HSE06 gives CoCuC8N12 (Cmmm) (remark: not the ground state; doubtful: it includes the strain energy of another functional's geometry) an energy of mixing from CuC4N6 and CoC4N6 in the P42/mnm structure of 83.05 meV/atom.

GGA-PBEsol predicts that a (110)-oriented surface of Co$_{2}$RuGeSi$_{2}$ (P4mm) (4.1 Å film) has a surface energy of 1.43 J/m2.

GGA-PBEsol predicts that the neutral $\mathrm{V_{Te}}$ defect (site 1 of 2) in La$_{4}$AsTe$_{3}$ (R$\bar{3}$m) (32-atom cell, from the pure elements) has a formation energy of 4.06 eV.

r²SCAN gives the $\mathrm{Pb_{Si}}$ defect (3-fold site) in FeSc$_{2}$Si$_{2}$ (C2/m) (1 in 12) a substitution energy of 2.67 eV.

HSE06 predicts that a (10$\bar{1}$0)-oriented surface of Sn$_{4}$AuCo (R$\bar{3}$m) (7.7 Å film) has a density of states within about 0.2 eV of the Fermi level of 0.435 states/eV per atom.

PBEsol+D3 predicts that Al$_{2}$CuLiSe$_{4}$ (I$\bar{4}$2m) has a computed band gap of 1.56 eV.

HSE06 gives the neutral $\mathrm{Cu_{W}}$ defect (12-fold site) in Al$_{4}$CuRuW$_{2}$ (Pmm2) (32-atom cell) a density of states within about 0.4 eV of the Fermi level of 0.362 states/eV per atom.

GGA-PBEsol gives GaIn$_{2}$F$_{6}$ (C2/m) a volume of 14.5 Å³/atom.

GGA-PBEsol gives the neutral $\mathrm{V_{P}}$ defect in MgBaPF (P4/nmm) (64-atom cell) a computed widest gap near the Fermi level of 1.196 eV and a computed gap between filled and empty levels of 0.000 eV.

GGA-PBEsol gives the $\mathrm{Y_{Sc}}$ defect (next to 2 Cu and 10 Ga) in Ga$_{9}$Cu$_{2}$Sc$_{3}$ (C2/m) (1 in 6) a substitution energy of -0.30 eV.

GGA-PBEsol predicts that WPdP$_{2}$ (P6$_{3}$/mmc) (remark: without LO-TO splitting) has a highest zone-center phonon of 393 cm-1.

GGA-PBEsol gives a (010)-oriented surface of SnNb$_{2}$Hf (P2$_{1}$/m) (7.2 Å film) a density of states within about 0.2 eV of the Fermi level of 1.202 states/eV per atom.